Within HISS+SOC, InHg2AgSeS3 [Cm, No. 8] is found to have a theoretical Eg of 1.06 eV. Mg3CdS2Te2 [Pm, No. 6] (biaxial ε∥ = +0.75%, (001) plane) was studied in DFT-r2SCAN, where its static dielectric constant ε0 equals 8.0.